Computed values

- NbCoAl (space group Pnma): MACE-MPA-0 (machine-learned potential) heat of formation -0.35 eV atom⁻¹
- SrNiCuSi (space group R3m): SevenNet-0 (machine-learned potential) heat of formation -0.41 eV atom⁻¹
- MoSi10W4 (space group C2/m): PBEsol heat of formation -0.48 eV atom⁻¹
- Br6Cs2U (space group Fm-3m): PBEsol heat of formation -1.70 eV atom⁻¹
- CaSr5 (space group P4/mmm): r2SCAN heat of formation 0.01 eV atom⁻¹
- CuAuSn (space group I4/mmm): r²SCAN+SOC heat of formation -0.07 eV atom⁻¹
- Cu4ZnCoPb2Se8 (space group Amm2): optB88-vdW (remark: doubtful: it includes the strain energy of another functional's geometry) heat of formation -0.26 eV atom⁻¹
- Al9Nb2Ta (space group C2/m): BEEF-vdW (remark: doubtful: it includes the strain energy of another functional's geometry) heat of formation -0.40 eV atom⁻¹
- Al3GaInP5 (space group Imm2): LDA (remark: doubtful: it includes the strain energy of another functional's geometry) heat of formation -0.50 eV atom⁻¹
- HfSSe3Te2Zr2 (space group Cm): PET-OMat-S (machine-learned potential) (remark: doubtful: it includes the strain energy of another functional's geometry) heat of formation -1.22 eV atom⁻¹
- Ag2BrCl (space group Fmm2): PBEsol heat of formation -0.37 eV atom⁻¹
- Ag6AuZn2 (space group C2/m): r2SCAN heat of formation -0.06 eV atom⁻¹
- Co2Mn2Ni5 (space group C2/m): PBEsol heat of formation 0.02 eV atom⁻¹
- Hf3O12SnZn4 (space group P-1): MACE-MPA-0 (machine-learned potential) heat of formation -2.47 eV atom⁻¹
- Al2In5NP6 (space group Cm): PBEsol heat of formation -0.24 eV atom⁻¹
- Cu4Ge2Mn3 (space group P-62m): PBEsol heat of formation 0.03 eV atom⁻¹